Calculated properties

regular Al-Sn bond near the interface of amorphous Al2O3 on SnO(001), 0.7 Å into the SnO from interface 1, total charge 0, reaction: Al-Sn + H2 → Al-H + H-Sn by r²SCAN+rVV10 + harmonic transition-state theory (remark: one path at one site in one model; the reactants have a lower arrangement; only H's modes are counted; no tunnelling; not checked against measurements) → k_f,H/k_f,D at 125 °C 3.1, k_f,H/k_f,D at 400 °C 2.4
a Si dangling bond (backed by two Ge and one O) near the interface of HfO2/SiO2 on Si0.75Ge0.25(001) strained to Si, 0.4 Å into the Si0.75Ge0.25 from interface 4, the lower (001) face of Si0.75Ge0.25 against SiO2, total charge 0, reaction: Si-H + HF → Si-F + H2 by r²SCAN + harmonic transition-state theory (remark: one path at one site in one model; only H's modes are counted; no tunnelling; not checked against measurements) → k_f,H/k_f,D at 125 °C 3.1, k_f,H/k_f,D at 400 °C 2.1
an O vacancy near the interface of amorphous Al2O3 on amorphous In3GaZn2O8, 1.4 Å into the amorphous Al2O3 from interface 2, total charge 0, reaction: the O vacancy + H2 → 2 H on its cations by r²SCAN + harmonic transition-state theory (remark: one path at one site in one model; the reactants have a lower arrangement; only H's modes are counted; no tunnelling; not checked against measurements) → k_f,H/k_f,D at 125 °C 2.9, k_f,H/k_f,D at 400 °C 2.3
host Zn-O bond close to the interface of an amorphous Al2O3 film on amorphous InGa3Zn2O8, 1.6 Å into the amorphous InGa3Zn2O8 from interface 1, total charge 0, reaction: Zn-O + H2 → Zn-H + H-O by r²SCAN + harmonic transition-state theory (remark: one path at one site in one model; only H's modes are counted; no tunnelling; not checked against measurements) → k_f,H/k_f,D at 125 °C 2.4, k_f,H/k_f,D at 400 °C 2.1, k_H/k_D for the reverse reaction at 125 °C 2.5, k_H/k_D for the reverse reaction at 400 °C 1.8